Ga3Zn2 (P-3m1) / r2SCAN / intensity reflection coefficient at 450 nm: 84 % / intensity reflection coefficient at 550 nm: 86 % / intensity reflection coefficient at 633 nm: 87 % / intensity reflection coefficient at 650 nm: 87 %
PtRhLa2 (Amm2) / r2SCAN / intensity reflection coefficient at 450 nm: 53 % / intensity reflection coefficient at 550 nm: 55 % / intensity reflection coefficient at 633 nm: 52 % / intensity reflection coefficient at 650 nm: 51 %
Ir3ErB2 (P6/mmm) / r2SCAN / intensity reflection coefficient at 450 nm: 46 % / intensity reflection coefficient at 550 nm: 58 % / intensity reflection coefficient at 633 nm: 53 % / intensity reflection coefficient at 650 nm: 52 %
ZnInSb2 (I-42d) / r2SCAN+rVV10 / intensity reflection coefficient at 450 nm: 30 % / intensity reflection coefficient at 550 nm: 26 % / intensity reflection coefficient at 633 nm: 15 % / intensity reflection coefficient at 650 nm: 14 %
GeNbTe (P4/nmm) / r2SCAN+rVV10 / intensity reflection coefficient at 450 nm: 46 % / intensity reflection coefficient at 550 nm: 44 % / intensity reflection coefficient at 633 nm: 41 % / intensity reflection coefficient at 650 nm: 40 %
In2Cu3Ca (Cmcm) / r2SCAN / intensity reflection coefficient at 450 nm: 64 % / intensity reflection coefficient at 550 nm: 68 % / intensity reflection coefficient at 633 nm: 66 % / intensity reflection coefficient at 650 nm: 66 %
Au6Ca2Ge3 (P-62m) / r2SCAN / intensity reflection coefficient at 450 nm: 48 % / intensity reflection coefficient at 550 nm: 57 % / intensity reflection coefficient at 633 nm: 61 % / intensity reflection coefficient at 650 nm: 62 %
Sn5Sr4Si2 (P2/m) / r2SCAN / intensity reflection coefficient at 450 nm: 47 % / intensity reflection coefficient at 550 nm: 47 % / intensity reflection coefficient at 633 nm: 47 % / intensity reflection coefficient at 650 nm: 47 %
Pt6UY (P4/mmm) / r2SCAN / intensity reflection coefficient at 450 nm: 62 % / intensity reflection coefficient at 550 nm: 57 % / intensity reflection coefficient at 633 nm: 52 % / intensity reflection coefficient at 650 nm: 51 %
AgAu4Zn (C2/m) / r2SCAN / intensity reflection coefficient at 450 nm: 43 % / intensity reflection coefficient at 550 nm: 82 % / intensity reflection coefficient at 633 nm: 89 % / intensity reflection coefficient at 650 nm: 90 %
Ga5Cu3La2 (P-4m2) / r2SCAN / intensity reflection coefficient at 450 nm: 59 % / intensity reflection coefficient at 550 nm: 63 % / intensity reflection coefficient at 633 nm: 64 % / intensity reflection coefficient at 650 nm: 63 %
Ta8N (P42/mnm) / r2SCAN / intensity reflection coefficient at 450 nm: 48 % / intensity reflection coefficient at 550 nm: 52 % / intensity reflection coefficient at 633 nm: 55 % / intensity reflection coefficient at 650 nm: 55 %
Pt3Pd3Y2 (Pmmm) / r2SCAN / intensity reflection coefficient at 450 nm: 58 % / intensity reflection coefficient at 550 nm: 57 % / intensity reflection coefficient at 633 nm: 50 % / intensity reflection coefficient at 650 nm: 48 %
Sn2AlBa2 (Ibam) / r2SCAN / intensity reflection coefficient at 450 nm: 40 % / intensity reflection coefficient at 550 nm: 40 % / intensity reflection coefficient at 633 nm: 40 % / intensity reflection coefficient at 650 nm: 40 %
Cu2Pd2Sr3Ge4 (Immm) / r2SCAN / intensity reflection coefficient at 450 nm: 42 % / intensity reflection coefficient at 550 nm: 52 % / intensity reflection coefficient at 633 nm: 51 % / intensity reflection coefficient at 650 nm: 50 %
Zr8Sc (I4/mmm) / r2SCAN / intensity reflection coefficient at 450 nm: 51 % / intensity reflection coefficient at 550 nm: 53 % / intensity reflection coefficient at 633 nm: 58 % / intensity reflection coefficient at 650 nm: 59 %